Relaxed structures from a DFT study of CH2CCH adsorbed on Al/Cu-terminated η2-CuAl(001) (axes b < c < a)

They can include metastable forms and reference structures, such as a clean host or a free molecule. Learned potentials proposed many of the starting structures, and made any amorphous part.

A slab (Al60C3Cu55H3), relaxed in rev-vdW-DF2 with the first 80 atoms held:
121
Lattice="11.861 0 0 -5.7262 10.3872 0 0 0 27.5" pbc="T T F"
Al 3.222 1.439 6
Cu 5.719 1.651 6.026
Al -0.295 3.516 6
Cu 2.202 3.728 6.026
Al 8.048 5.594 6
Cu -1.315 5.806 6.026
Al 4.531 7.671 6
Cu 7.028 7.883 6.026
Al 1.013 9.749 6
Cu 3.511 9.961 6.026
Al 8.217 1.863 6.053
Al 4.699 3.94 6.053
Al 1.182 6.018 6.053
Al -2.335 8.095 6.053
Al 6.008 10.173 6.053
Cu 1.074 1.818 7.314
Cu 9.417 3.895 7.314
Cu 5.9 5.973 7.314
Cu 2.382 8.05 7.314
Cu -1.135 10.128 7.314
Cu 10.333 1.429 7.399
Cu 6.815 3.507 7.399
Cu 3.298 5.584 7.399
Cu -0.219 7.662 7.399
Cu -3.737 9.739 7.399
Al 5.745 1.694 8.638
Al 2.228 3.772 8.638
Al -1.29 5.849 8.638
Al 7.054 7.926 8.638
Al 3.536 10.004 8.638
Al 2.954 0.985 8.86
Al -0.563 3.063 8.86
Al 7.78 5.14 8.86
Al 4.263 7.217 8.86
Al 0.745 9.295 8.86
Al 0.163 0.276 9.083
Al 8.507 2.353 9.083
Al 4.989 4.431 9.083
Al 1.472 6.508 9.083
Al -2.046 8.586 9.083
Cu 7.436 0.541 10.321
Cu 3.919 2.618 10.321
Cu 0.401 4.696 10.321
Cu -3.116 6.773 10.321
Cu 5.227 8.851 10.321
Cu 4.834 0.152 10.406
Cu 1.317 2.229 10.406
Cu -2.201 4.307 10.406
Cu 6.143 6.384 10.406
Cu 2.625 8.462 10.406
Al 9.552 0.107 11.668
Cu 0.189 0.319 11.694
Al 2.686 0.531 11.72
Al 6.035 2.185 11.668
Cu 8.532 2.397 11.694
Al -0.832 2.608 11.72
Al 2.517 4.262 11.668
Cu 5.015 4.474 11.694
Al 7.512 4.686 11.72
Al -1 6.34 11.668
Cu 1.497 6.551 11.694
Al 3.995 6.763 11.72
Al -4.518 8.417 11.668
Cu -2.02 8.629 11.694
Al 0.477 8.841 11.72
Cu 7.404 0.486 12.982
Cu 3.886 2.564 12.982
Cu 0.369 4.641 12.982
Cu -3.148 6.718 12.982
Cu 5.195 8.796 12.982
Cu 4.802 0.097 13.067
Cu 1.284 2.175 13.067
Cu -2.233 4.252 13.067
Cu 6.111 6.33 13.067
Cu 2.593 8.407 13.067
Al 0.214 0.362 14.305
Al 8.557 2.44 14.305
Al 5.04 4.517 14.305
Al 1.523 6.595 14.305
Al -1.995 8.672 14.305
Al 2.266 3.858 14.524
Al -1.248 5.917 14.543
Al 7.105 7.995 14.512
Al 5.731 1.716 14.59
Al 3.588 10.009 14.561
Al 2.925 1.047 14.737
Al -0.53 3.12 14.739
Al 4.326 7.233 14.747
Al 7.808 5.183 14.754
Al 0.752 9.322 14.755
Cu 7.68 0.892 15.93
Cu 10.252 1.3 15.974
Cu 6.75 3.336 16.037
Cu 3.186 5.473 16.087
Cu -0.301 7.526 16.099
Cu -3.814 9.581 16.058
Cu 4.146 3.071 16.17
Cu 0.636 5.133 16.202
Cu -2.855 7.174 16.191
Cu 5.496 9.27 16.159
Al 0.557 0.964 17.102
Al 5.396 5.107 17.117
Al 1.918 7.328 17.139
Al -1.6 9.353 17.097
Cu 3.033 1.139 17.24
Cu -0.541 3.164 17.244
Al 1.957 3.362 17.294
Cu 7.856 5.197 17.269
Al -1.586 5.345 17.277
Cu 4.368 7.376 17.257
Al 6.83 7.501 17.283
Cu 0.864 9.533 17.277
Al 5.482 1.497 17.521
Al 8.759 2.738 17.49
Al 3.475 9.734 17.554
C 6.802 0.813 18.792
C 8.174 1.204 18.756
C 9.191 0.395 19.37
H 10.178 0.839 19.546
H 6.509 0.177 19.649
H 3.148 10.062 20.142

A slab (Al60C3Cu55H3), relaxed in rev-vdW-DF2 with the first 80 atoms held:
121
Lattice="11.861 0 0 -5.7262 10.3872 0 0 0 27.5" pbc="T T F"
Al 3.222 1.439 6
Cu 5.719 1.651 6.026
Al -0.295 3.516 6
Cu 2.202 3.728 6.026
Al 8.048 5.594 6
Cu -1.315 5.806 6.026
Al 4.531 7.671 6
Cu 7.028 7.883 6.026
Al 1.013 9.749 6
Cu 3.511 9.961 6.026
Al 8.217 1.863 6.053
Al 4.699 3.94 6.053
Al 1.182 6.018 6.053
Al -2.335 8.095 6.053
Al 6.008 10.173 6.053
Cu 1.074 1.818 7.314
Cu 9.417 3.895 7.314
Cu 5.9 5.973 7.314
Cu 2.382 8.05 7.314
Cu -1.135 10.128 7.314
Cu 10.333 1.429 7.399
Cu 6.815 3.507 7.399
Cu 3.298 5.584 7.399
Cu -0.219 7.662 7.399
Cu -3.737 9.739 7.399
Al 5.745 1.694 8.638
Al 2.228 3.772 8.638
Al -1.29 5.849 8.638
Al 7.054 7.926 8.638
Al 3.536 10.004 8.638
Al 2.954 0.985 8.86
Al -0.563 3.063 8.86
Al 7.78 5.14 8.86
Al 4.263 7.217 8.86
Al 0.745 9.295 8.86
Al 0.163 0.276 9.083
Al 8.507 2.353 9.083
Al 4.989 4.431 9.083
Al 1.472 6.508 9.083
Al -2.046 8.586 9.083
Cu 7.436 0.541 10.321
Cu 3.919 2.618 10.321
Cu 0.401 4.696 10.321
Cu -3.116 6.773 10.321
Cu 5.227 8.851 10.321
Cu 4.834 0.152 10.406
Cu 1.317 2.229 10.406
Cu -2.201 4.307 10.406
Cu 6.143 6.384 10.406
Cu 2.625 8.462 10.406
Al 9.552 0.107 11.668
Cu 0.189 0.319 11.694
Al 2.686 0.531 11.72
Al 6.035 2.185 11.668
Cu 8.532 2.397 11.694
Al -0.832 2.608 11.72
Al 2.517 4.262 11.668
Cu 5.015 4.474 11.694
Al 7.512 4.686 11.72
Al -1 6.34 11.668
Cu 1.497 6.551 11.694
Al 3.995 6.763 11.72
Al -4.518 8.417 11.668
Cu -2.02 8.629 11.694
Al 0.477 8.841 11.72
Cu 7.404 0.486 12.982
Cu 3.886 2.564 12.982
Cu 0.369 4.641 12.982
Cu -3.148 6.718 12.982
Cu 5.195 8.796 12.982
Cu 4.802 0.097 13.067
Cu 1.284 2.175 13.067
Cu -2.233 4.252 13.067
Cu 6.111 6.33 13.067
Cu 2.593 8.407 13.067
Al 0.214 0.362 14.305
Al 8.557 2.44 14.305
Al 5.04 4.517 14.305
Al 1.523 6.595 14.305
Al -1.995 8.672 14.305
Al 5.779 1.756 14.537
Al 2.271 3.84 14.522
Al 3.581 10.088 14.526
Al -1.224 5.842 14.563
Al 7.02 8 14.552
Al 4.239 7.284 14.747
Al 0.787 9.367 14.732
Al 2.983 1.022 14.764
Al -0.491 3.086 14.766
Al 7.772 5.148 14.771
Cu -2.934 7.091 15.822
Cu -0.279 7.553 15.924
Cu 10.241 1.312 16.086
Cu 6.724 3.344 16.087
Cu 3.209 5.436 16.055
Cu -3.772 9.547 16.077
Cu 7.68 0.966 16.19
Cu 4.17 3.014 16.191
Cu 0.66 5.16 16.222
Cu 5.49 9.31 16.21
Al 0.584 0.988 17.107
Al 8.948 3.123 17.13
Al 5.418 5.178 17.058
Al 1.884 7.212 17.116
Cu 4.393 7.368 17.25
Cu 0.782 9.398 17.24
Cu 3.039 1.035 17.282
Al 5.456 1.184 17.274
Cu -0.496 3.298 17.281
Al 1.995 3.354 17.288
Cu 7.877 5.28 17.322
Al 3.283 9.594 17.294
Al -1.43 5.783 17.503
Al 6.9 7.671 17.461
Al -1.748 8.868 17.54
C -2.19 7.28 18.747
C -3.632 6.884 18.789
C 7.785 5.804 19.541
H 6.72 5.628 19.722
H -1.718 7.26 19.749
H 8.475 5.235 20.179

A slab (Al60C3Cu55H3), relaxed in rev-vdW-DF2 with the first 80 atoms held:
121
Lattice="11.861 0 0 -5.7262 10.3872 0 0 0 27.5" pbc="T T F"
Al 3.222 1.439 6
Cu 5.719 1.651 6.026
Al -0.295 3.516 6
Cu 2.202 3.728 6.026
Al 8.048 5.594 6
Cu -1.315 5.806 6.026
Al 4.531 7.671 6
Cu 7.028 7.883 6.026
Al 1.013 9.749 6
Cu 3.511 9.961 6.026
Al 8.217 1.863 6.053
Al 4.699 3.94 6.053
Al 1.182 6.018 6.053
Al -2.335 8.095 6.053
Al 6.008 10.173 6.053
Cu 1.074 1.818 7.314
Cu 9.417 3.895 7.314
Cu 5.9 5.973 7.314
Cu 2.382 8.05 7.314
Cu -1.135 10.128 7.314
Cu 10.333 1.429 7.399
Cu 6.815 3.507 7.399
Cu 3.298 5.584 7.399
Cu -0.219 7.662 7.399
Cu -3.737 9.739 7.399
Al 5.745 1.694 8.638
Al 2.228 3.772 8.638
Al -1.29 5.849 8.638
Al 7.054 7.926 8.638
Al 3.536 10.004 8.638
Al 2.954 0.985 8.86
Al -0.563 3.063 8.86
Al 7.78 5.14 8.86
Al 4.263 7.217 8.86
Al 0.745 9.295 8.86
Al 0.163 0.276 9.083
Al 8.507 2.353 9.083
Al 4.989 4.431 9.083
Al 1.472 6.508 9.083
Al -2.046 8.586 9.083
Cu 7.436 0.541 10.321
Cu 3.919 2.618 10.321
Cu 0.401 4.696 10.321
Cu -3.116 6.773 10.321
Cu 5.227 8.851 10.321
Cu 4.834 0.152 10.406
Cu 1.317 2.229 10.406
Cu -2.201 4.307 10.406
Cu 6.143 6.384 10.406
Cu 2.625 8.462 10.406
Al 9.552 0.107 11.668
Cu 0.189 0.319 11.694
Al 2.686 0.531 11.72
Al 6.035 2.185 11.668
Cu 8.532 2.397 11.694
Al -0.832 2.608 11.72
Al 2.517 4.262 11.668
Cu 5.015 4.474 11.694
Al 7.512 4.686 11.72
Al -1 6.34 11.668
Cu 1.497 6.551 11.694
Al 3.995 6.763 11.72
Al -4.518 8.417 11.668
Cu -2.02 8.629 11.694
Al 0.477 8.841 11.72
Cu 7.404 0.486 12.982
Cu 3.886 2.564 12.982
Cu 0.369 4.641 12.982
Cu -3.148 6.718 12.982
Cu 5.195 8.796 12.982
Cu 4.802 0.097 13.067
Cu 1.284 2.175 13.067
Cu -2.233 4.252 13.067
Cu 6.111 6.33 13.067
Cu 2.593 8.407 13.067
Al 0.214 0.362 14.305
Al 8.557 2.44 14.305
Al 5.04 4.517 14.305
Al 1.523 6.595 14.305
Al -1.995 8.672 14.305
Al 2.273 3.839 14.515
Al -1.25 5.916 14.525
Al 7.099 8.009 14.522
Al 5.722 1.751 14.567
Al 3.587 10.032 14.562
Al 7.814 5.198 14.723
Al 4.322 7.235 14.745
Al 2.945 1.053 14.757
Al -0.546 3.104 14.757
Al 0.779 9.317 14.803
Cu 7.631 0.911 15.908
Cu 6.775 3.378 15.99
Cu 10.183 1.31 16.104
Cu 3.22 5.425 16.053
Cu -0.307 7.503 16.071
Cu -3.806 9.604 16.079
Cu 4.216 3.057 16.227
Cu 0.637 5.096 16.16
Cu -2.862 7.211 16.172
Cu 5.476 9.311 16.212
Al 0.59 0.994 17.105
Al 5.416 5.139 17.105
Al 1.891 7.162 17.129
Al -1.595 9.324 17.137
Cu 7.856 5.277 17.212
Cu 4.318 7.395 17.245
Cu 3.108 1.146 17.272
Cu -0.517 3.183 17.274
Al 1.996 3.371 17.289
Al -1.568 5.391 17.264
Al 6.804 7.533 17.287
Cu 0.807 9.328 17.388
Al 3.284 9.679 17.407
Al 5.656 1.405 17.497
Al 8.783 2.917 17.504
C 7.251 1.322 18.775
C 1.904 10.325 18.77
C 7.964 2.353 19.423
H 7.446 3.292 19.658
H 2.298 9.923 19.724
H 8.771 2.082 20.121

A slab (Al60C3Cu55H3), relaxed in rev-vdW-DF2 with the first 80 atoms held:
121
Lattice="11.861 0 0 -5.7262 10.3872 0 0 0 27.5" pbc="T T F"
Al 3.222 1.439 6
Cu 5.719 1.651 6.026
Al -0.295 3.516 6
Cu 2.202 3.728 6.026
Al 8.048 5.594 6
Cu -1.315 5.806 6.026
Al 4.531 7.671 6
Cu 7.028 7.883 6.026
Al 1.013 9.749 6
Cu 3.511 9.961 6.026
Al 8.217 1.863 6.053
Al 4.699 3.94 6.053
Al 1.182 6.018 6.053
Al -2.335 8.095 6.053
Al 6.008 10.173 6.053
Cu 1.074 1.818 7.314
Cu 9.417 3.895 7.314
Cu 5.9 5.973 7.314
Cu 2.382 8.05 7.314
Cu -1.135 10.128 7.314
Cu 10.333 1.429 7.399
Cu 6.815 3.507 7.399
Cu 3.298 5.584 7.399
Cu -0.219 7.662 7.399
Cu -3.737 9.739 7.399
Al 5.745 1.694 8.638
Al 2.228 3.772 8.638
Al -1.29 5.849 8.638
Al 7.054 7.926 8.638
Al 3.536 10.004 8.638
Al 2.954 0.985 8.86
Al -0.563 3.063 8.86
Al 7.78 5.14 8.86
Al 4.263 7.217 8.86
Al 0.745 9.295 8.86
Al 0.163 0.276 9.083
Al 8.507 2.353 9.083
Al 4.989 4.431 9.083
Al 1.472 6.508 9.083
Al -2.046 8.586 9.083
Cu 7.436 0.541 10.321
Cu 3.919 2.618 10.321
Cu 0.401 4.696 10.321
Cu -3.116 6.773 10.321
Cu 5.227 8.851 10.321
Cu 4.834 0.152 10.406
Cu 1.317 2.229 10.406
Cu -2.201 4.307 10.406
Cu 6.143 6.384 10.406
Cu 2.625 8.462 10.406
Al 9.552 0.107 11.668
Cu 0.189 0.319 11.694
Al 2.686 0.531 11.72
Al 6.035 2.185 11.668
Cu 8.532 2.397 11.694
Al -0.832 2.608 11.72
Al 2.517 4.262 11.668
Cu 5.015 4.474 11.694
Al 7.512 4.686 11.72
Al -1 6.34 11.668
Cu 1.497 6.551 11.694
Al 3.995 6.763 11.72
Al -4.518 8.417 11.668
Cu -2.02 8.629 11.694
Al 0.477 8.841 11.72
Cu 7.404 0.486 12.982
Cu 3.886 2.564 12.982
Cu 0.369 4.641 12.982
Cu -3.148 6.718 12.982
Cu 5.195 8.796 12.982
Cu 4.802 0.097 13.067
Cu 1.284 2.175 13.067
Cu -2.233 4.252 13.067
Cu 6.111 6.33 13.067
Cu 2.593 8.407 13.067
Al 0.214 0.362 14.305
Al 8.557 2.44 14.305
Al 5.04 4.517 14.305
Al 1.523 6.595 14.305
Al -1.995 8.672 14.305
Al 5.782 1.762 14.527
Al -1.246 5.922 14.53
Al 7.089 7.994 14.532
Al 3.575 10.069 14.529
Al 2.265 3.818 14.562
Al 3.003 1.014 14.739
Al -0.561 3.113 14.732
Al 4.287 7.262 14.743
Al 0.772 9.337 14.742
Al 7.81 5.192 14.757
Cu 10.253 1.286 16.069
Cu 6.735 3.368 16.065
Cu 0.671 5.109 16.136
Cu 3.186 5.469 16.072
Cu -0.266 7.507 16.081
Cu -3.819 9.604 16.068
Cu 7.694 0.973 16.168
Cu 4.162 3.07 16.183
Cu -2.851 7.209 16.174
Cu 5.487 9.301 16.183
Al 0.613 1.039 17.113
Al 8.938 3.073 17.108
Al 5.403 5.151 17.095
Al -1.618 9.294 17.108
Cu 3.051 1.152 17.235
Cu -0.467 3.225 17.22
Cu 4.35 7.365 17.229
Cu 0.829 9.436 17.235
Al 5.514 1.31 17.298
Cu 7.877 5.297 17.261
Al -1.491 5.467 17.304
Al 6.822 7.54 17.299
Al 3.26 9.542 17.258
Al 2.047 3.476 17.503
Al 1.81 7.086 17.473
C 1.693 6.521 19.468
C 2.259 3.966 19.638
C 1.955 5.296 19.689
H 3.285 3.672 19.89
H 1.491 3.268 19.995
H 1.525 7.309 20.202
